Calculated properties

polar o-phase (Pca21) Hf₀.₅Zr₀.₅O₂ (111) film with 5 layers of metal ions and vacuum on both sides, P ∥ c, alternating Hf/Zr planes, 1×2 cell, 3 adsorbed F⁻ (+ face) and 3 O → F (− face) per 91 Å² by one-shot HSE06 on r2SCAN+rVV10 orbitals and geometries (remark: this method missed its lab check; the k-mesh can miss a band edge) → ionization energy from the bulk VBM at the positive polar surface 7.98 eV, ionization energy from the bulk VBM at the negative polar surface 7.38 eV
tetragonal Zr-Al compound Zr₂Al in I4/mcm by PBEsol + Boltzmann transport (remark: the same calculation in r2SCAN missed its lab check; the mean free path is too short for Boltzmann transport to be reliable) → ρph along the a axis at 295 K 60.4 μΩ·cm, electrical resistivity due to phonon scattering at 295 K, current along c 36.1 μΩ·cm, direction-averaged phonon-limited resistivity at 295 K 49.3 μΩ·cm
the gas-phase dissociative electron attachment e⁻ + MoO2Cl2 → MoOCl2 + O⁻ by r2SCAN-D4//ωB97X-D3(BJ) (remark: not checked against measurements) → thermodynamic energy threshold E_thr at 0 K 4.91 eV
pseudomorphic Mo on W(100), 2 monolayers by r2SCAN+rVV10 (remark: the slab's magnetism may be an artefact) → work function 3.90 eV, nearest-neighbor distance from the first layer to substrate W 2.76 angstrom, mean Bader charge per first-layer atom 0.12 e, top-layer spin magnetic moment per atom (Hirshfeld, absolute value) 0.04 Bohr magnetons, d-band center of the top layer relative to the Fermi level 0.04 eV
hexagonal titanium in P6₃/mmc, Co in solid solution by optB86b-vdW on r2SCAN geometries (remark: the same calculation in r2SCAN missed its lab check on differences between solutes; this route is in doubt) → equilibrium Ea for diffusion via vacancies, from the ground-state site 2.76 eV
brookite TiO₂(001) (Pbca, free-standing slab, 3 cation layers), indices based on a 9.2 × 5.4 × 5.1 Å unit cell, bare surfaces by one-shot HSE06 on r2SCAN+rVV10 orbitals and geometries (remark: not checked against measurements; it may have no barrier to the lower form; only metastable; the k-mesh can miss a band edge) → ionisation energy I (mean of top and bottom faces) 7.61 eV
diamond cubic Si in Fd-3m, Ge on Si's site next to interstitial Fe, charge +1, spin 3/2, about Cs symmetry, nucleus: Si with 4 Si at 2.36 to 2.43 Å and 1 Fe at 2.68 Å, 2.68 Å from the atom with the most spin by r2SCAN on HSE06 geometries (remark: the isotropic part lacks core polarization) → ²⁹Si a_iso -6.31 MHz, ²⁹Si dipolar hyperfine coupling T (A∥ = a_iso + 2T) -1.57 MHz
H on the O site of o-Hf₀.₅Zr₀.₅O₂ sandwiched between TiN(111) electrodes having 5.6 more O per nm², o-Hf₀.₅Zr₀.₅O₂, interface 1, distance to outer electrode plane 8.0 Å, first shell 2 Hf + 1 Zr, 6.3×10¹³/cm² by LAK (remark: one site in one model; the defect moves or rebonds away from this site; includes another atom's leaving its site) → Bader electrons gained by the electrode from the defect -0.37, Bader effective charge of the H atom (negative = electrons gained) -0.57 e
CH₃OH(ad) → CH₃O(ad) + H(ad) on EtCp/Ru(0001) (EtCp precoverage 1.9 × 10¹⁴ cm⁻²), 1.59 nm² of surface per periodic cell by harmonic transition-state theory on r2SCAN+rVV10//rev-vdW-DF2 (remark: the same calculation in rev-vdW-DF2 missed its lab check on clean surfaces' barriers) → 200 °C forward rate constant, log10(k/s⁻¹) 7.9, 300 °C forward rate constant, log10(k/s⁻¹) 8.6, 400 °C forward rate constant, log10(k/s⁻¹) 9.1, log10(k_rev/s⁻¹) at 300 °C, per site at unit coverages 1.7
a-In–Ga–Zn–O with cation ratio In:Ga:Zn = 2:1:2, O atom (neighbours In at 2.11 Å (which has 6 O), In at 2.11 Å (6 O), In at 2.14 Å (5 O); 3.44 Å from the defect) at interstitial H (charge -1; as H on metal; nearest metals In at 1.9 Å, In at 2.0 Å, Zn at 3.1 Å, Zn at 3.2 Å and In at 3.3 Å) by DFT (r2SCAN) (remark: such values missed their lab check; a learned potential made the glass; the structure isn't a minimum in HSE06; usually not the lowest form at this charge) → ¹⁷O quadrupole coupling C_Q (eQV_zz/h) 4.73 MHz, asymmetry ηQ of the quadrupole coupling tensor 0.17
sinoite (disilicon dinitride oxide), O–N complex (ON–NO), charge 0, C1 symmetry, atom: the defect's N, with 2 Si as neighbours by DFT (r2SCAN) → maximum eigenvalue of the atom's 3×3 on-site Hessian block (all other atoms frozen) 76.2 eV/Å², middle eigenvalue of the on-site force-constant matrix with all other atoms held fixed 10.2 eV/Å², lowest eigenvalue of the single-atom Hessian (all other atoms frozen) 4.77 eV/Å²
CH4 adsorbed on Si-terminated NbSi2(10-12) by rev-vdW-DF2 → ΔE_ZPE upon adsorption 0.02 eV, total net Bader charge summed over the adsorbate atoms -0.02 e, ΔΦ upon adsorption (1 adsorbate per 1.53 nm²) -0.02 eV, highest-frequency harmonic mode of the adsorbate 3056 cm^-1
CH₂C(O)CHC(CH)O* on Mo(321) by RPBE//rev-vdW-DF2 (remark: the same calculation in rev-vdW-DF2 missed its lab check) → formation energy relative to CH₄(g), H₂O(g) and H₂(g) 5.23 eV
gas-phase reaction MoF5(OtBu) → MoF5 + OtBu by PBE0-D3(BJ) → r(Mo-O), leaving ligand, reactant geometry 1.779 angstrom, total Wiberg-Mayer bond order to the leaving ligand 1.21, reciprocal of the compliance constant of the bond that breaks 538 N/m, total Bader charge of the departing ligand in the reactant complex -0.26 e, electronic bond dissociation energy without fragment relaxation 402 kJ/mol
clean Cu(110), reaction MoCl5 → MoCl4* + Cl* (dissociative adsorption), cell cross-section 1.08 nm² parallel to the surface by RPBE//r2SCAN+rVV10 (remark: not checked against measurements) → adsorption energy before reaction, E(adsorbed) − E(separated) -2.18 eV, reaction energy relative to the separated reactants -2.33 eV, reaction energy for the lowest-energy site found, from separated reactants to product -2.60 eV
SiHN(C(CH3)(NCH3))(CH3) adsorbed on Si-terminated IrSi(011) (axes b < a < c) by RPBE//rev-vdW-DF2 (remark: the same calculation in rev-vdW-DF2 missed its lab check) → formation energy with CH₄(g), NH₃(g), SiH₄(g) and H₂(g) as reference species 3.37 eV
a shorted capacitor of polar (Pca21) HfO2 (001) between RhAl(110) electrodes, 8 cation planes thick, CsCl-type RhAl strained to fit the film, abrupt single-domain model, polarization counted from cubic fluorite, at the interface that the polarization points toward by r2SCAN+rVV10 (remark: not checked against measurements) → N_contacts/A for O(film)–Al(electrode) 3.8 per nm², shortest distance from a film oxygen atom to an electrode aluminum atom 1.83 angstrom, mean interfacial bond length between film O and electrode Al 1.92 angstrom, N_contacts/A for O(film)–Rh(electrode) 2.5 per nm², shortest distance from a film oxygen atom to an electrode rhodium atom 2.15 angstrom, mean interfacial bond length between film O and electrode Rh 2.20 angstrom
orthorhombic tritantalum pentanitride, substitutional Ni on the Ta site (NiTa), Wyckoff position 8f, coordinated by 6 N at 2.09 Å on average by r2SCAN with HSE06 band edges (remark: less sure for a partly filled d or f shell; this method missed its lab check) → ε(-1/-2) − Ev 1.12 eV, Ec − ε(-1/-2) 1.15 eV, ε(-2/-3) − Ev 1.38 eV, Ec − ε(-2/-3) 0.89 eV
cubic gallium monoarsenide, substitutional P on the As site (PAs) by DFT (r2SCAN) → phosphorus Bader net charge at a total defect charge of 0 -0.90 e
hexagonal Ti₅CuSb₃ (titanium copper antimonide) in P6₃/mcm, relaxed using the r2SCAN functional by DFT (r2SCAN) → ⟨vF⟩ 3.08 ×10⁵ m/s
amorphous SiO₂ with 4.1×10¹⁴ OH/cm², HfCl4 adsorbed on a full inhibitor layer of trimethoxy(propyl)silane (bound by Si(nPr)(OMe)3 + H* → SiC5H13O2* + CH4O; 2.8 per nm²), cell footprint 1.45 nm² by r2SCAN+rVV10 (remark: one patch of a glass that a learned potential made; the slab has a lower form) → minimum Hf(molecule)–O(inhibitor) distance 2.26 angstrom, h(Hf) of the precursor above the uppermost heavy atom of the unperturbed layer 0.4 angstrom, net QTAIM (Bader) charge of the adsorbed species -0.06 e
CH₃CCHC on the Ni/Si-terminated NiSi(010) surface (b < a < c setting) by rev-vdW-DF2 (remark: this method missed its lab check) → energy of formation from CH₄(g) and H₂(g) 3.53 eV
clean monoclinic ZrO₂(-111) slab, surface O atom (bonded to H and 2 Zr; 0.1 Å above the adsorbate-free surface's top heavy atom) beside reacted HCOOH (split into CHO2 (on Zr) and H (on O)), at a coverage of 0.75/nm² by r2SCAN on r2SCAN+rVV10 geometries (remark: other products may be lower) → ground-state partial charge on O from Bader analysis -1.31 e, QTAIM charge of O in the presence of the core hole, including the hole's charge -0.82 e
an O vacancy near the interface of amorphous HfO2 on amorphous InGa3Zn2O8, 1.7 Å into the amorphous InGa3Zn2O8 from interface 2, at a site bonded to 2 Ga + 1 In + 1 Zn by DFT (r2SCAN) (remark: one site in one model; a nearby site is lower; a lower state of another sort isn't counted; includes a wider rearrangement of the stack; not converged with the cell's size; a lower structure may be missing; the same calculation in HSE06 missed its lab check) → U_eff (q = +1) -1.27 eV
amorphous Ga-Zn oxide (Ga:Zn = 1:5), O atom (bonded to 4 Zn at 1.89 to 2.00 Å), defect-free, quenched sample 1 by HSE06 on r2SCAN geometries (remark: such values missed their lab check; a learned potential made the glass) → ¹⁷O quadrupole coupling C_Q (eQV_zz/h) -1.34 MHz
1L-NbOI₂ (NbOI₂-type), biaxial strain of -4%, optimized from a polar starting geometry by r2SCAN+rVV10 (remark: not checked against measurements; it has no polar well) → minimum Nb–O distance for 6-fold coordinated Nb 1.87 angstrom, longest Nb–O bond distance at the 6-coordinate Nb site 1.88 angstrom, minimum Nb–I distance for 6-fold coordinated Nb 2.77 angstrom, longest Nb–I bond distance at the 6-coordinate Nb site 2.88 angstrom
hexagonal gallium mononitride, H–S complex (Hᵢ–S_N), defect charge of 0 by DFT (r2SCAN) (remark: such values missed their lab check) → initial-state ΔEB(N 1s) w.r.t. perfect crystal (avg. of 2 atoms at r = 2.0 Å from defect center, lower-valued of 2 site types at this r) -0.36 eV, N 1s BE(defective) − BE(pristine), initial state only, single atom, higher-valued of 2 kinds of site at 2.0 Å from the defect centre -0.17 eV, nitrogen 1s initial-state core-level shift (CLS) in binding energy with respect to the pristine crystal, for the one atom with the lower value among 2 inequivalent types 3.7 Å from the center of the defect -0.37 eV, N 1s BE(defective) − BE(pristine), initial state only, 2-atom mean for the higher-valued of 2 kinds of site at 3.7 Å from the defect centre -0.20 eV
Sc-doped β-Ga₂O₃ (C2/m, 8.33% of Ga sites substituted, 3.2×10²¹ cm⁻³), ordered array of neutral impurities, 6 nearest-neighbor O, pure host's r2SCAN lattice, spin-orbit coupling neglected by TASK on r2SCAN geometries (remark: the same calculation in HSE06 missed its lab check) → calculated Eg(doped) − Eg(undoped), taken between host-like band edges 0.321 eV
aqueous [CrCl2(H2O)4]⁺, octahedral, quartet by ωB97M-V/SMD//B3LYP-D4 with no outer waters → Wiberg index W_Cr–Cl 0.56, lowest Wiberg index between chromium and an aqua ligand 0.33, greatest Cr–Ow Wiberg index among the water ligands 0.34
an isolated pair of neutral As and Lu atoms, lowest electronic state found, relative to the separate atoms by scalar-relativistic MP2 (remark: not checked against measurements) → potential energy of interaction with the atoms 0.6 Å apart 1479.4 eV, potential energy of interaction with the atoms 0.7 Å apart 809.6 eV, potential energy of interaction with the atoms 0.8 Å apart 470.3 eV, potential energy of interaction with the atoms 0.9 Å apart 287.3 eV, potential energy of interaction with the atoms 1 Å apart 180.5 eV, potential energy of interaction with the atoms 1.1 Å apart 114.2 eV
C14 Os₂Zr, relaxed using the r2SCAN functional by r2SCAN + SOC + Boltzmann transport with a constant mean free path (remark: not checked against measurements) → transverse orbital magnetoresistance Δρ/ρ at Bλ = 100 T nm (averaged over three axes) 2.1 %, transverse orbital magnetoresistance Δρ/ρ at Bλ = 1000 T nm (averaged over three axes) 60 %, ordinary (orbital) longitudinal magnetoresistance averaged over three axes at a field–mean-free-path product of 100 T nm 0.94 %, ordinary (orbital) longitudinal magnetoresistance averaged over three axes at a field–mean-free-path product of 1000 T nm 23 %
excess Pb atom in non-crystalline SiO₂, net charge +1, mean of per-cell minimum-energy sites by DFT (r2SCAN) (remark: this method missed its lab check; a learned potential made the glass) → nearest-neighbour distance from Pb 2.61 angstrom